Relaxed structures from a DFT study of Pd on W's site at the ⟨100⟩ edge dislocation in W (Im-3m)

They can include metastable forms and reference structures, such as a clean host or a free molecule. Learned potentials proposed many of the starting structures, and made any amorphous part.

The defect in the dipole's cell (PdW587), relaxed in PBEsol with the first 382 atoms held:
588
Lattice="33.445 0 0 0.0809 31.2054 2.2307 0 0 8.9226" pbc="T T T"
W 15.821 0.064 2.232
W 12.425 0.322 2.232
W 24.232 1.835 2.231
W 20.968 1.888 2.232
W 27.504 1.912 2.231
W 30.802 2.045 2.232
W 17.658 2.068 2.232
W 0.664 2.185 2.232
W 3.999 2.333 2.232
W 14.274 2.309 2.232
W 7.396 2.539 2.232
W 10.779 2.627 2.232
W 22.636 4.068 2.231
W 25.859 4.076 2.231
W 19.402 4.161 2.232
W 29.096 4.163 2.231
W 16.137 4.323 2.232
W 32.348 4.284 2.231
W 2.171 4.414 2.232
W 12.809 4.541 2.233
W 5.481 4.56 2.232
W 8.957 4.834 2.232
W 21.084 6.326 2.231
W 24.266 6.288 2.231
W 27.449 6.329 2.231
W 17.896 6.437 2.232
W 30.641 6.422 2.231
W 0.392 6.541 2.232
W 14.69 6.59 2.232
W 3.595 6.667 2.232
W 11.393 6.681 2.233
W 6.807 6.814 2.232
W 22.718 8.534 2.231
W 25.854 8.534 2.232
W 19.59 8.608 2.232
W 28.993 8.598 2.231
W 16.487 8.743 2.232
W 32.126 8.707 2.232
W 1.792 8.837 2.232
W 13.454 8.913 2.232
W 4.85 8.987 2.232
W 7.802 9.185 2.233
W 10.563 9.183 2.232
W 21.205 10.814 2.231
W 24.3 10.77 2.231
W 27.401 10.803 2.231
W 18.135 10.932 2.232
W 30.495 10.9 2.231
W 0.12 11.032 2.232
W 15.109 11.109 2.232
W 3.159 11.185 2.232
W 12.132 11.34 2.232
W 6.156 11.366 2.233
W 9.147 11.52 2.232
W 22.769 13.034 2.231
W 25.846 13.027 2.231
W 19.71 13.134 2.232
W 28.918 13.105 2.231
W 31.969 13.237 2.232
W 16.683 13.304 2.232
W 13.679 13.516 2.232
W 21.245 15.331 2.231
W 24.306 15.262 2.231
W 27.367 15.314 2.231
W 30.408 15.446 2.232
W 18.22 15.505 2.232
W 15.21 15.702 2.232
W 22.773 17.513 2.232
W 25.827 17.508 2.231
W 28.854 17.647 2.232
W 19.751 17.691 2.232
W 16.747 17.902 2.232
W 24.283 19.686 2.232
W 27.274 19.84 2.231
W 21.297 19.866 2.232
W 18.321 20.097 2.232
W 22.867 22.024 2.232
W 25.628 22.022 2.231
W 19.975 22.294 2.232
W 16.943 22.464 2.232
W 26.622 24.393 2.232
W 22.036 24.525 2.231
W 18.74 24.617 2.232
W 24.471 26.372 2.232
W 27.949 26.646 2.232
W 20.621 26.665 2.232
W 17.293 26.883 2.232
W 22.651 28.58 2.232
W 26.033 28.667 2.232
W 19.156 28.898 2.232
W 29.43 28.874 2.232
W 15.771 29.138 2.232
W 24.314 30.817 2.231
W 21.004 30.885 2.232
W 27.634 30.936 2.232
W 17.608 31.142 2.232
W 30.98 31.095 2.232
W 14.101 0.205 4.463
W 22.601 1.844 4.462
W 25.863 1.861 4.462
W 19.317 1.969 4.462
W 29.15 1.976 4.462
W 32.454 2.115 4.462
W 15.971 2.182 4.463
W 2.324 2.257 4.463
W 5.684 2.424 4.463
W 12.457 2.529 4.462
W 9.075 2.605 4.463
W 21.022 4.102 4.462
W 24.245 4.059 4.462
W 27.475 4.113 4.462
W 17.77 4.238 4.462
W 30.719 4.221 4.462
W 0.532 4.348 4.462
W 14.488 4.428 4.463
W 3.808 4.481 4.462
W 7.179 4.674 4.463
W 10.594 4.912 4.462
W 22.674 6.297 4.462
W 25.855 6.3 4.462
W 19.489 6.374 4.462
W 29.042 6.37 4.462
W 16.29 6.512 4.463
W 32.237 6.48 4.462
W 1.988 6.603 4.462
W 5.187 6.731 4.463
W 13.061 6.655 4.463
W 8.479 6.904 4.462
W 24.284 8.525 4.462
W 21.151 8.563 4.462
W 27.423 8.559 4.462
W 30.56 8.65 4.462
W 18.032 8.67 4.462
W 0.24 8.77 4.463
W 14.951 8.826 4.463
W 3.329 8.908 4.463
W 11.968 9.009 4.462
W 6.335 9.067 4.464
W 9.197 9.36 4.463
W 22.75 10.782 4.462
W 25.85 10.777 4.462
W 28.95 10.845 4.462
W 19.666 10.865 4.462
W 16.614 11.014 4.463
W 32.033 10.962 4.462
W 1.644 11.107 4.463
W 13.614 11.212 4.463
W 4.661 11.273 4.463
W 7.637 11.475 4.463
W 10.658 11.481 4.463
W 24.307 13.019 4.462
W 21.236 13.073 4.462
W 27.384 13.057 4.462
W 18.192 13.211 4.462
W 30.446 13.166 4.462
W 0.043 13.313 4.463
W 15.179 13.408 4.463
W 12.176 13.619 4.463
W 22.773 15.28 4.462
W 25.84 15.273 4.462
W 19.729 15.409 4.462
W 28.889 15.375 4.462
W 16.715 15.603 4.463
W 24.299 17.484 4.462
W 21.254 17.587 4.462
W 27.344 17.567 4.462
W 18.251 17.799 4.463
W 22.772 19.725 4.462
W 25.793 19.731 4.462
W 28.769 19.934 4.463
W 19.815 19.994 4.463
W 16.815 20.193 4.462
W 24.233 21.846 4.462
W 27.095 22.14 4.462
W 21.462 22.197 4.463
W 18.479 22.38 4.463
W 24.951 24.303 4.463
W 28.242 24.476 4.462
W 20.368 24.551 4.462
W 17.139 24.695 4.463
W 22.834 26.295 4.463
W 26.25 26.533 4.463
W 18.942 26.778 4.462
W 24.354 28.601 4.462
W 20.972 28.678 4.463
W 27.746 28.783 4.462
W 17.459 29.025 4.463
W 22.663 30.819 4.462
W 25.969 30.86 4.463
W 19.329 31.001 4.462
W 29.31 31.017 4.463
W 15.821 0.064 6.694
W 12.425 0.322 6.694
W 24.232 1.835 6.693
W 20.968 1.888 6.693
W 27.504 1.912 6.693
W 30.802 2.045 6.693
W 17.658 2.068 6.693
W 0.664 2.185 6.693
W 3.999 2.333 6.693
W 14.274 2.309 6.694
W 7.396 2.539 6.694
W 10.779 2.627 6.694
W 22.636 4.068 6.693
W 25.859 4.076 6.693
W 19.402 4.161 6.693
W 29.096 4.163 6.693
W 16.137 4.323 6.693
W 32.348 4.284 6.693
W 2.171 4.414 6.693
W 12.809 4.541 6.694
W 5.481 4.56 6.694
W 8.957 4.834 6.694
W 21.084 6.326 6.693
W 24.266 6.288 6.693
W 27.449 6.329 6.693
W 17.896 6.437 6.693
W 30.641 6.422 6.693
W 0.392 6.541 6.693
W 14.69 6.59 6.693
W 3.595 6.667 6.693
W 11.393 6.681 6.694
W 6.807 6.814 6.693
W 22.718 8.534 6.693
W 25.854 8.534 6.693
W 19.59 8.608 6.693
W 28.993 8.598 6.693
W 16.487 8.743 6.693
W 32.126 8.707 6.693
W 1.792 8.837 6.693
W 13.454 8.913 6.693
W 4.85 8.987 6.694
W 7.802 9.185 6.694
W 10.563 9.183 6.694
W 21.205 10.814 6.693
W 24.3 10.77 6.692
W 27.401 10.803 6.693
W 18.135 10.932 6.693
W 30.495 10.9 6.693
W 0.12 11.032 6.693
W 15.109 11.109 6.693
W 3.159 11.185 6.693
W 12.132 11.34 6.693
W 6.156 11.366 6.694
W 9.147 11.52 6.694
W 22.769 13.034 6.693
W 25.846 13.027 6.693
W 19.71 13.134 6.693
W 28.918 13.105 6.693
W 31.969 13.237 6.693
W 16.683 13.304 6.693
W 13.679 13.516 6.694
W 21.245 15.331 6.693
W 24.306 15.262 6.693
W 27.367 15.314 6.692
W 30.408 15.446 6.693
W 18.22 15.505 6.693
W 15.21 15.702 6.693
W 22.773 17.513 6.693
W 25.827 17.508 6.693
W 28.854 17.647 6.693
W 19.751 17.691 6.693
W 16.747 17.902 6.693
W 24.283 19.686 6.693
W 27.274 19.84 6.693
W 21.297 19.866 6.693
W 18.321 20.097 6.693
W 22.867 22.024 6.693
W 25.628 22.022 6.692
W 19.975 22.294 6.693
W 16.943 22.464 6.693
W 26.622 24.393 6.693
W 22.036 24.525 6.692
W 18.74 24.617 6.693
W 24.471 26.372 6.693
W 27.949 26.646 6.693
W 20.621 26.665 6.693
W 17.293 26.883 6.693
W 22.651 28.58 6.693
W 26.033 28.667 6.693
W 19.156 28.898 6.693
W 29.43 28.874 6.694
W 15.771 29.138 6.694
W 24.314 30.817 6.693
W 21.004 30.885 6.693
W 27.634 30.936 6.693
W 17.608 31.142 6.693
W 30.98 31.095 6.693
W 14.101 0.205 8.925
W 22.601 1.844 8.924
W 25.863 1.861 8.924
W 19.317 1.969 8.924
W 29.15 1.976 8.924
W 32.454 2.115 8.924
W 15.971 2.182 8.924
W 2.324 2.257 8.924
W 5.684 2.424 8.925
W 12.457 2.529 8.924
W 9.075 2.605 8.925
W 21.022 4.102 8.924
W 24.245 4.059 8.924
W 27.475 4.113 8.924
W 17.77 4.238 8.924
W 30.719 4.221 8.924
W 0.532 4.348 8.924
W 14.488 4.428 8.925
W 3.808 4.481 8.924
W 7.179 4.674 8.924
W 10.594 4.912 8.924
W 22.674 6.297 8.924
W 25.855 6.3 8.924
W 19.489 6.374 8.924
W 29.042 6.37 8.923
W 16.29 6.512 8.924
W 32.237 6.48 8.924
W 1.988 6.603 8.924
W 5.187 6.731 8.925
W 13.061 6.655 8.925
W 8.479 6.904 8.924
W 24.284 8.525 8.924
W 21.151 8.563 8.924
W 27.423 8.559 8.924
W 30.56 8.65 8.924
W 18.032 8.67 8.924
W 0.24 8.77 8.924
W 14.951 8.826 8.924
W 3.329 8.908 8.924
W 11.968 9.009 8.924
W 6.335 9.067 8.925
W 9.196 9.36 8.925
W 22.75 10.782 8.924
W 25.85 10.777 8.924
W 28.95 10.845 8.924
W 19.666 10.865 8.924
W 16.614 11.014 8.925
W 32.033 10.962 8.924
W 1.644 11.107 8.925
W 13.614 11.212 8.924
W 4.661 11.273 8.925
W 7.637 11.475 8.925
W 10.658 11.481 8.925
W 24.307 13.019 8.924
W 21.236 13.073 8.924
W 27.384 13.057 8.924
W 18.192 13.211 8.924
W 30.446 13.166 8.924
W 0.043 13.313 8.925
W 15.179 13.408 8.924
W 12.176 13.619 8.925
W 22.773 15.28 8.924
W 25.84 15.273 8.924
W 19.729 15.409 8.924
W 28.889 15.375 8.924
W 16.715 15.603 8.924
W 24.299 17.484 8.923
W 21.254 17.587 8.923
W 27.344 17.567 8.923
W 18.251 17.799 8.923
W 22.772 19.725 8.923
W 25.793 19.731 8.923
W 28.769 19.934 8.923
W 19.815 19.994 8.923
W 16.815 20.193 8.923
W 24.233 21.846 8.923
W 27.095 22.14 8.923
W 21.462 22.197 8.924
W 18.479 22.38 8.923
W 24.951 24.303 8.924
W 28.242 24.476 8.923
W 20.368 24.551 8.923
W 17.139 24.695 8.923
W 22.834 26.295 8.924
W 26.25 26.533 8.923
W 18.942 26.778 8.923
W 24.354 28.601 8.923
W 20.972 28.678 8.924
W 27.746 28.783 8.923
W 17.459 29.025 8.923
W 22.663 30.819 8.923
W 25.969 30.86 8.923
W 19.329 31.001 8.923
W 29.31 31.017 8.923
W 2.449 0.113 2.232
W 5.795 0.27 2.232
W 9.116 0.39 2.232
W 1.558 13.393 2.232
W 4.577 13.559 2.233
W 7.603 13.698 2.233
W 10.656 13.695 2.232
W 33.437 15.603 2.232
W 3.021 15.759 2.232
W 6.062 15.894 2.231
W 9.125 15.944 2.232
W 12.185 15.875 2.232
W 31.873 17.815 2.232
W 1.461 17.972 2.231
W 4.513 18.101 2.231
W 13.719 18.074 2.232
W 7.582 18.178 2.231
W 10.659 18.175 2.232
W 30.271 20.022 2.231
W 33.311 20.175 2.233
W 2.937 20.306 2.233
W 15.295 20.276 2.231
W 9.127 20.437 2.234
W 12.224 20.394 2.233
W 28.579 22.22 2.233
W 31.638 22.37 2.231
W 1.303 22.5 2.234
W 4.421 22.61 2.203
W 13.839 22.599 2.231
W 7.59 22.674 2.202
W 10.712 22.673 2.234
W 29.834 24.541 2.231
W 33.038 24.666 2.233
W 2.788 24.785 2.233
W 15.533 24.769 2.231
W 9.164 24.92 2.233
W 12.345 24.88 2.233
W 31.259 26.792 2.232
W 1.083 26.922 2.231
W 4.335 27.047 2.229
W 14.026 27.045 2.232
W 7.57 27.133 2.23
W 10.793 27.137 2.231
W 32.764 29.023 2.231
W 2.627 29.162 2.232
W 5.926 29.293 2.23
W 12.462 29.32 2.232
W 9.198 29.372 2.232
W 6.029 20.427 2.252
W 5.98 24.853 2.259
W 0.783 0.036 4.463
W 4.12 0.189 4.462
W 7.46 0.345 4.462
W 10.765 0.387 4.463
W 3.068 13.474 4.463
W 6.086 13.639 4.463
W 9.131 13.722 4.463
W 31.923 15.525 4.463
W 1.506 15.683 4.463
W 4.541 15.832 4.463
W 13.7 15.799 4.463
W 7.59 15.934 4.463
W 10.657 15.927 4.463
W 30.362 17.733 4.462
W 33.386 17.894 4.462
W 2.98 18.031 4.463
W 15.238 17.996 4.462
W 6.045 18.147 4.463
W 12.194 18.134 4.463
W 9.126 18.18 4.463
W 31.786 20.102 4.462
W 1.399 20.245 4.463
W 4.472 20.34 4.463
W 13.763 20.343 4.462
W 7.59 20.405 4.463
W 10.677 20.425 4.463
W 30.104 22.298 4.462
W 33.203 22.437 4.462
W 15.396 22.537 4.463
W 2.91 22.558 4.463
W 12.265 22.644 4.463
Pd 6.007 22.669 4.462
W 9.103 22.679 4.463
W 31.442 24.603 4.463
W 1.192 24.726 4.463
W 13.939 24.833 4.462
W 4.364 24.868 4.464
W 7.594 24.936 4.463
W 10.755 24.909 4.463
W 29.621 26.726 4.462
W 32.897 26.859 4.463
W 2.703 26.993 4.463
W 15.659 26.969 4.463
W 5.955 27.093 4.463
W 12.408 27.105 4.463
W 9.191 27.157 4.463
W 31.106 28.95 4.462
W 0.975 29.092 4.463
W 4.28 29.23 4.462
W 14.111 29.237 4.463
W 7.564 29.345 4.463
W 10.829 29.364 4.463
W 32.647 31.17 4.462
W 2.45 0.112 6.693
W 5.795 0.27 6.694
W 9.114 0.389 6.694
W 1.558 13.393 6.694
W 4.576 13.559 6.693
W 7.603 13.698 6.694
W 10.656 13.694 6.694
W 33.437 15.603 6.694
W 3.021 15.759 6.693
W 6.063 15.894 6.695
W 9.125 15.944 6.694
W 12.185 15.875 6.694
W 31.873 17.815 6.693
W 1.461 17.972 6.694
W 4.513 18.1 6.695
W 13.719 18.073 6.693
W 7.582 18.178 6.695
W 10.659 18.175 6.694
W 30.271 20.022 6.693
W 33.311 20.175 6.692
W 2.937 20.306 6.693
W 15.295 20.275 6.694
W 6.029 20.426 6.675
W 9.127 20.437 6.693
W 12.223 20.394 6.692
W 28.579 22.219 6.692
W 31.638 22.37 6.694
W 1.303 22.5 6.691
W 4.422 22.609 6.723
W 13.839 22.599 6.694
W 7.59 22.674 6.723
W 10.712 22.673 6.691
W 29.834 24.541 6.694
W 33.037 24.666 6.692
W 2.788 24.784 6.693
W 15.533 24.769 6.694
W 5.98 24.853 6.667
W 9.164 24.92 6.692
W 12.345 24.88 6.693
W 31.259 26.792 6.693
W 1.083 26.922 6.695
W 4.335 27.047 6.697
W 14.026 27.046 6.693
W 7.57 27.133 6.696
W 10.793 27.138 6.695
W 32.764 29.023 6.693
W 2.627 29.162 6.694
W 5.925 29.293 6.696
W 12.463 29.32 6.694
W 9.198 29.372 6.694
W 0.783 0.036 8.924
W 4.12 0.189 8.925
W 7.46 0.345 8.925
W 10.765 0.387 8.924
W 3.068 13.475 8.924
W 6.086 13.639 8.925
W 9.13 13.723 8.925
W 31.923 15.523 8.924
W 1.507 15.684 8.924
W 4.541 15.832 8.924
W 13.7 15.797 8.924
W 7.589 15.934 8.924
W 10.656 15.928 8.924
W 30.362 17.732 8.924
W 33.387 17.894 8.924
W 2.985 18.04 8.924
W 15.238 17.995 8.924
W 12.194 18.134 8.924
W 6.046 18.163 8.925
W 9.122 18.188 8.924
W 31.787 20.1 8.924
W 1.398 20.245 8.924
W 13.762 20.342 8.924
W 4.481 20.357 8.924
W 7.577 20.425 8.924
W 10.677 20.425 8.924
W 30.101 22.299 8.924
W 33.188 22.437 8.924
W 15.397 22.537 8.924
W 2.86 22.557 8.925
W 6.006 22.648 8.924
W 12.28 22.644 8.924
W 9.155 22.682 8.924
W 31.443 24.604 8.924
W 1.195 24.726 8.924
W 4.389 24.843 8.924
W 13.938 24.834 8.924
W 7.571 24.911 8.924
W 10.753 24.91 8.924
W 29.621 26.726 8.924
W 32.897 26.859 8.924
W 2.712 26.985 8.924
W 15.66 26.969 8.924
W 5.955 27.079 8.924
W 9.183 27.148 8.924
W 12.408 27.105 8.924
W 31.105 28.95 8.924
W 0.975 29.091 8.924
W 4.28 29.232 8.924
W 14.112 29.238 8.924
W 7.566 29.346 8.924
W 10.828 29.363 8.924
W 32.647 31.171 8.924

The defect in the perfect supercell (PdW251), relaxed in PBEsol with the first 46 atoms held:
252
Lattice="22.0824 0 0 11.0412 20.0759 0 0 0 8.9226" pbc="T T T"
W 11.041 2.231 0
W 11.041 6.692 0
W 9.464 8.923 0
W 12.619 8.923 0
W 17.35 11.153 0
W 20.505 11.153 0
W 23.66 11.153 0
W 26.814 11.153 0
W 22.082 13.384 0
W 22.082 17.845 0
W 11.041 0 2.231
W 11.041 4.461 2.231
W 9.464 6.692 2.231
W 12.619 6.692 2.231
W 7.887 8.923 2.231
W 11.041 8.923 2.231
W 14.196 8.923 2.231
W 18.928 11.153 2.231
W 22.082 11.153 2.231
W 25.237 11.153 2.231
W 20.505 13.384 2.231
W 23.66 13.384 2.231
W 22.082 15.615 2.231
W 11.041 2.231 4.461
W 11.041 6.692 4.461
W 9.464 8.923 4.461
W 12.619 8.923 4.461
W 17.35 11.153 4.461
W 20.505 11.153 4.461
W 23.66 11.153 4.461
W 26.814 11.153 4.461
W 22.082 13.384 4.461
W 22.082 17.845 4.461
W 11.041 0 6.692
W 11.041 4.461 6.692
W 9.464 6.692 6.692
W 12.619 6.692 6.692
W 7.887 8.923 6.692
W 11.041 8.923 6.692
W 14.196 8.923 6.692
W 18.928 11.153 6.692
W 22.082 11.153 6.692
W 25.237 11.153 6.692
W 20.505 13.384 6.692
W 23.66 13.384 6.692
W 22.082 15.615 6.692
W 12.619 0 0.001
W 15.784 0 0.001
W 18.964 -0.002 0.001
W 4.733 2.23 0.001
W 7.886 2.229 0
W 14.196 2.229 0
W 17.352 2.229 -0.001
W 1.594 2.259 0.002
W 6.31 4.462 0
W 9.464 4.461 0
W 12.619 4.461 0
W 15.773 4.462 0
W 18.922 4.47 0
W 22.082 4.461 0
W 4.731 6.692 0
W 7.886 6.691 0
W 14.197 6.691 0
W 17.35 6.691 0
W 20.506 6.689 0
W 23.658 6.69 0
W 6.309 8.922 -0.001
W 15.774 8.924 0
W 18.928 8.923 0
W 22.082 8.923 0
W 25.237 8.923 0
W 7.886 11.153 0
W 11.041 11.153 0
W 14.196 11.153 0
W 9.466 13.386 0
W 12.618 13.387 0
W 15.774 13.384 0
W 18.927 13.385 0
W 25.238 13.385 0
W 28.392 13.384 -0.001
W 11.042 15.615 -0.001
W 14.201 15.606 -0.001
W 17.351 15.614 -0.001
W 20.505 15.615 0
W 23.659 15.615 0
W 26.813 15.614 0
W 29.964 15.607 0
W 12.635 17.823 0.002
W 15.772 17.846 0
W 18.927 17.847 0
W 25.237 17.847 -0.001
W 4.734 0 2.228
W 7.886 0 2.231
W 14.196 0 2.232
W 17.348 -0.001 2.229
W 3.155 2.231 2.23
W 6.31 2.23 2.229
W 9.464 2.23 2.231
W 12.619 2.231 2.231
W 15.774 2.23 2.23
W 18.929 2.231 2.23
W 22.082 2.205 2.207
W 4.731 4.46 2.231
W 7.886 4.461 2.231
W 14.197 4.461 2.23
W 17.351 4.459 2.231
W 20.506 4.46 2.233
W 23.658 4.462 2.233
W 6.31 6.693 2.231
W 15.772 6.693 2.231
W 18.927 6.692 2.231
W 22.082 6.69 2.232
W 25.238 6.692 2.23
W 17.352 8.921 2.231
W 20.505 8.921 2.23
W 23.659 8.921 2.23
W 26.813 8.922 2.231
W 6.31 11.154 2.23
W 9.465 11.155 2.23
W 12.618 11.155 2.23
W 15.772 11.155 2.231
W 7.886 13.383 2.231
W 11.041 13.386 2.232
W 14.196 13.384 2.231
W 17.351 13.383 2.231
W 26.814 13.383 2.231
W 9.466 15.614 2.233
W 12.617 15.617 2.232
W 15.772 15.616 2.231
W 18.927 15.615 2.231
W 25.237 15.615 2.23
W 28.393 15.617 2.232
W 14.196 17.845 2.229
W 17.351 17.845 2.229
W 20.505 17.846 2.23
W 23.66 17.845 2.231
W 26.814 17.846 2.23
W 29.97 17.845 2.23
W 11.04 17.871 2.206
W 1.595 0 2.256
W 20.489 0.001 2.26
W 0 0 4.461
W 3.164 0 4.461
W 6.31 0 4.46
W 9.463 0 4.461
W 12.619 0 4.462
W 15.772 0 4.463
W 18.918 0 4.46
W 1.576 2.234 4.461
W 4.73 2.23 4.46
W 7.885 2.231 4.462
W 14.197 2.231 4.461
W 17.353 2.23 4.462
W 20.507 2.233 4.462
W 22.082 4.447 4.462
W 3.153 4.461 4.461
W 6.31 4.462 4.46
W 9.464 4.462 4.461
W 12.619 4.462 4.462
W 15.773 4.462 4.462
W 18.929 4.461 4.462
W 4.731 6.691 4.461
W 7.887 6.692 4.462
W 14.196 6.692 4.461
W 17.351 6.69 4.461
W 20.505 6.691 4.462
W 23.659 6.691 4.461
W 6.309 8.922 4.461
W 15.774 8.923 4.462
W 18.928 8.922 4.462
W 22.082 8.922 4.461
W 25.236 8.921 4.461
W 7.887 11.154 4.461
W 11.042 11.153 4.461
W 14.195 11.154 4.461
W 9.465 13.384 4.461
W 12.618 13.385 4.461
W 15.773 13.386 4.461
W 18.928 13.384 4.461
W 25.237 13.384 4.461
W 28.392 13.385 4.461
W 11.042 15.629 4.461
W 14.195 15.615 4.461
W 17.351 15.614 4.461
W 20.505 15.614 4.461
W 23.659 15.614 4.462
W 26.814 15.614 4.462
W 29.97 15.615 4.462
W 12.616 17.843 4.46
W 15.771 17.846 4.46
W 18.926 17.845 4.461
W 25.238 17.845 4.461
W 28.394 17.846 4.462
W 31.548 17.842 4.461
W 1.595 -0.001 6.661
W 4.734 0.001 6.693
W 7.887 0 6.691
W 14.196 0 6.692
W 17.349 0 6.694
W 20.486 0 6.665
W 3.154 2.231 6.692
W 6.309 2.23 6.692
W 9.464 2.231 6.692
W 12.618 2.23 6.692
W 15.773 2.231 6.694
W 18.928 2.231 6.693
W 22.084 2.204 6.716
W 4.731 4.459 6.691
W 7.886 4.461 6.692
W 14.196 4.461 6.692
W 17.352 4.46 6.692
W 20.506 4.459 6.69
W 23.658 4.462 6.69
W 6.31 6.692 6.691
W 15.772 6.693 6.692
W 18.927 6.692 6.692
W 22.082 6.69 6.691
W 25.237 6.692 6.692
W 17.351 8.921 6.692
W 20.505 8.921 6.692
W 23.659 8.921 6.693
W 26.813 8.921 6.692
W 6.31 11.154 6.691
W 9.465 11.155 6.692
W 12.618 11.155 6.692
W 15.772 11.155 6.692
W 7.886 13.383 6.692
W 11.042 13.386 6.69
W 14.196 13.383 6.692
W 17.351 13.383 6.692
W 26.813 13.383 6.692
W 9.466 15.614 6.689
W 12.618 15.616 6.69
W 15.772 15.617 6.691
W 18.927 15.615 6.692
W 25.237 15.615 6.692
W 28.393 15.616 6.691
W 14.195 17.845 6.692
W 17.35 17.846 6.692
W 20.505 17.845 6.691
W 23.66 17.846 6.692
W 26.814 17.846 6.694
W 29.969 17.845 6.692
W 11.041 17.871 6.715
Pd -0.001 -0.001 8.918
W 3.119 0.001 8.921
W 6.298 0 8.921
W 9.463 0 8.921
W 20.489 2.253 8.921
W 3.16 4.469 8.922
W 28.391 17.846 8.922
W 31.529 17.817 8.921
